Calculations on chalcopyrite BeSnAs2 (at 600 K) with r²SCAN yield a lattice thermal conductivity κL of an individual 100 nm crystallite along the a axis of 5.6 W m⁻¹ K⁻¹, an intragrain lattice thermal conductivity along b for a grain size of 100 nm of 5.6 W m⁻¹ K⁻¹ and a c-axis lattice thermal conductivity of a single 100 nm grain of 4.7 W m⁻¹ K⁻¹.

Calculations on YWN3 (space group Cmcm) (at 300 K) with r²SCAN yield a lattice thermal conductivity κL of an individual 100 nm crystallite along the a axis of 15 W m⁻¹ K⁻¹, an intragrain lattice thermal conductivity along b for a grain size of 100 nm of 3.7 W m⁻¹ K⁻¹ and a c-axis lattice thermal conductivity of a single 100 nm grain of 8.1 W m⁻¹ K⁻¹.

With r²SCAN, we obtain for KGeON (space group Pca21) (at 300 K) a lattice thermal conductivity κL of an individual 100 nm crystallite along the a axis of 2.9 W m⁻¹ K⁻¹, an intragrain lattice thermal conductivity along b for a grain size of 100 nm of 1.3 W m⁻¹ K⁻¹ and a c-axis lattice thermal conductivity of a single 100 nm grain of 4.2 W m⁻¹ K⁻¹.

With r²SCAN, we obtain for Rh(SO4)F (space group P-1) (at 300 K) a lattice thermal conductivity κL of an individual 100 nm crystallite along the a axis of 3.8 W m⁻¹ K⁻¹, an intragrain lattice thermal conductivity along b for a grain size of 100 nm of 5.1 W m⁻¹ K⁻¹ and a c-axis lattice thermal conductivity of a single 100 nm grain of 4.1 W m⁻¹ K⁻¹.

Calculations on ZnV3O7 (space group P-1) (at 300 K) with r2SCAN+U yield a lattice thermal conductivity κL of an individual 100 nm crystallite along the a axis of 1.8 W m⁻¹ K⁻¹, an intragrain lattice thermal conductivity along b for a grain size of 100 nm of 1.7 W m⁻¹ K⁻¹ and a c-axis lattice thermal conductivity of a single 100 nm grain of 1.8 W m⁻¹ K⁻¹.

With r²SCAN, we obtain for Sr3CoON2 (space group P4/mmm) (at 300 K) a lattice thermal conductivity κL of an individual 100 nm crystallite along the a axis of 3.8 W m⁻¹ K⁻¹, an intragrain lattice thermal conductivity along b for a grain size of 100 nm of 3.8 W m⁻¹ K⁻¹ and a c-axis lattice thermal conductivity of a single 100 nm grain of 4.2 W m⁻¹ K⁻¹.

With r2SCAN+rVV10, we obtain for CsGdS2 (space group P63/mmc) (at 300 K) a lattice thermal conductivity κL of an individual 100 nm crystallite along the a axis of 3.2 W m⁻¹ K⁻¹, an intragrain lattice thermal conductivity along b for a grain size of 100 nm of 3.2 W m⁻¹ K⁻¹ and a c-axis lattice thermal conductivity of a single 100 nm grain of 1.5 W m⁻¹ K⁻¹.

Calculations on La2ZnO4 (space group Pnma) (at 600 K) with r²SCAN yield a lattice thermal conductivity κL of an individual 100 nm crystallite along the a axis of 1.6 W m⁻¹ K⁻¹, an intragrain lattice thermal conductivity along b for a grain size of 100 nm of 1.9 W m⁻¹ K⁻¹ and a c-axis lattice thermal conductivity of a single 100 nm grain of 1.2 W m⁻¹ K⁻¹.

Calculations on Ca3Si2As4 (space group C2/c) (at 600 K) with r²SCAN yield a lattice thermal conductivity κL of an individual 100 nm crystallite along the a axis of 1.9 W m⁻¹ K⁻¹, an intragrain lattice thermal conductivity along b for a grain size of 100 nm of 1.5 W m⁻¹ K⁻¹ and a c-axis lattice thermal conductivity of a single 100 nm grain of 1.7 W m⁻¹ K⁻¹.

With r2SCAN+U, we obtain for MgTi2VO6 (space group R3) (at 300 K) a lattice thermal conductivity κL of an individual 100 nm crystallite along the a axis of 8.0 W m⁻¹ K⁻¹, an intragrain lattice thermal conductivity along b for a grain size of 100 nm of 8.0 W m⁻¹ K⁻¹ and a c-axis lattice thermal conductivity of a single 100 nm grain of 8.2 W m⁻¹ K⁻¹.

Calculations on PtIn (space group C2/m) (at 300 K) with r²SCAN (remark: metallic, and in good metals electrons carry most of the heat; the lattice part leaves out scattering by electrons, so may be too high) yield a lattice thermal conductivity κL of an individual 100 nm crystallite along the a axis of 0.99 W m⁻¹ K⁻¹, an intragrain lattice thermal conductivity along b for a grain size of 100 nm of 1.2 W m⁻¹ K⁻¹ and a c-axis lattice thermal conductivity of a single 100 nm grain of 0.87 W m⁻¹ K⁻¹.

Calculations on KCr3S5 (space group C2/m) (at 600 K) with r²SCAN yield a lattice thermal conductivity κL of an individual 100 nm crystallite along the a axis of 1.0 W m⁻¹ K⁻¹, an intragrain lattice thermal conductivity along b for a grain size of 100 nm of 4.3 W m⁻¹ K⁻¹ and a c-axis lattice thermal conductivity of a single 100 nm grain of 1.7 W m⁻¹ K⁻¹.

Calculations on Zn2GaCr3Te8 (space group R-3m) (at 600 K) with r2SCAN+rVV10 yield a lattice thermal conductivity κL of an individual 100 nm crystallite along the a axis of 1.6 W m⁻¹ K⁻¹, an intragrain lattice thermal conductivity along b for a grain size of 100 nm of 1.6 W m⁻¹ K⁻¹ and a c-axis lattice thermal conductivity of a single 100 nm grain of 1.4 W m⁻¹ K⁻¹.

Calculations on PdNb2O6 (space group C2/c) (at 300 K) with r²SCAN yield a lattice thermal conductivity κL of an individual 100 nm crystallite along the a axis of 2.8 W m⁻¹ K⁻¹, an intragrain lattice thermal conductivity along b for a grain size of 100 nm of 3.1 W m⁻¹ K⁻¹ and a c-axis lattice thermal conductivity of a single 100 nm grain of 6.4 W m⁻¹ K⁻¹.

Calculations on ZnV3O8 (space group Iba2) (at 300 K) with r2SCAN+U yield a lattice thermal conductivity κL of an individual 100 nm crystallite along the a axis of 1.6 W m⁻¹ K⁻¹, an intragrain lattice thermal conductivity along b for a grain size of 100 nm of 1.6 W m⁻¹ K⁻¹ and a c-axis lattice thermal conductivity of a single 100 nm grain of 2.0 W m⁻¹ K⁻¹.

Calculations on CaAsP (space group Pm) (at 600 K) with r²SCAN yield a lattice thermal conductivity κL of an individual 100 nm crystallite along the a axis of 1.1 W m⁻¹ K⁻¹, an intragrain lattice thermal conductivity along b for a grain size of 100 nm of 3.0 W m⁻¹ K⁻¹ and a c-axis lattice thermal conductivity of a single 100 nm grain of 0.94 W m⁻¹ K⁻¹.

Calculations on ZrW2O8 (space group C2/m) (at 300 K) with r2SCAN+rVV10 yield a lattice thermal conductivity κL of an individual 100 nm crystallite along the a axis of 3.1 W m⁻¹ K⁻¹, an intragrain lattice thermal conductivity along b for a grain size of 100 nm of 3.1 W m⁻¹ K⁻¹ and a c-axis lattice thermal conductivity of a single 100 nm grain of 1.6 W m⁻¹ K⁻¹.

Calculations on alpha-SrCr2O4 (at 600 K) with r2SCAN+U yield a lattice thermal conductivity κL of an individual 100 nm crystallite along the a axis of 7.2 W m⁻¹ K⁻¹, an intragrain lattice thermal conductivity along b for a grain size of 100 nm of 3.0 W m⁻¹ K⁻¹ and a c-axis lattice thermal conductivity of a single 100 nm grain of 7.5 W m⁻¹ K⁻¹.

Calculations on Zn2SiO4 (space group I-42m) (at 600 K) with r²SCAN yield a lattice thermal conductivity κL of an individual 100 nm crystallite along the a axis of 4.7 W m⁻¹ K⁻¹, an intragrain lattice thermal conductivity along b for a grain size of 100 nm of 4.7 W m⁻¹ K⁻¹ and a c-axis lattice thermal conductivity of a single 100 nm grain of 6.1 W m⁻¹ K⁻¹.

Calculations on Ba2In2O5 (space group Pmm2) (at 300 K) with r²SCAN yield a lattice thermal conductivity κL of an individual 100 nm crystallite along the a axis of 2.4 W m⁻¹ K⁻¹, an intragrain lattice thermal conductivity along b for a grain size of 100 nm of 1.7 W m⁻¹ K⁻¹ and a c-axis lattice thermal conductivity of a single 100 nm grain of 1.6 W m⁻¹ K⁻¹.

With r2SCAN+rVV10, we obtain for ZnInGaTeSe3 (space group P1) (at 300 K) a lattice thermal conductivity κL of an individual 100 nm crystallite along the a axis of 2.5 W m⁻¹ K⁻¹, an intragrain lattice thermal conductivity along b for a grain size of 100 nm of 2.6 W m⁻¹ K⁻¹ and a c-axis lattice thermal conductivity of a single 100 nm grain of 3.3 W m⁻¹ K⁻¹.

Calculations on claudetite I (As2O3) (at 300 K) with r2SCAN+rVV10 yield a lattice thermal conductivity κL of an individual 100 nm crystallite along the a axis of 2.6 W m⁻¹ K⁻¹, an intragrain lattice thermal conductivity along b for a grain size of 100 nm of 0.96 W m⁻¹ K⁻¹ and a c-axis lattice thermal conductivity of a single 100 nm grain of 2.0 W m⁻¹ K⁻¹.

Calculations on MnGa2TeSe3 (space group P1) (at 600 K) with r2SCAN+rVV10 yield a lattice thermal conductivity κL of an individual 100 nm crystallite along the a axis of 1.5 W m⁻¹ K⁻¹, an intragrain lattice thermal conductivity along b for a grain size of 100 nm of 1.5 W m⁻¹ K⁻¹ and a c-axis lattice thermal conductivity of a single 100 nm grain of 2.0 W m⁻¹ K⁻¹.

Calculations on Li2CaSiO4 (space group I-42m) (at 600 K) with r²SCAN yield a lattice thermal conductivity κL of an individual 100 nm crystallite along the a axis of 3.9 W m⁻¹ K⁻¹, an intragrain lattice thermal conductivity along b for a grain size of 100 nm of 3.9 W m⁻¹ K⁻¹ and a c-axis lattice thermal conductivity of a single 100 nm grain of 2.6 W m⁻¹ K⁻¹.